{"formula": "Ca₂Pd₃P₃", "sg": "Immm", "xc": "r²SCAN", "average Ca Bader charge [e]": 1.44, "average Pd Bader charge [e]": -0.36, "average P Bader charge [e]": -0.60}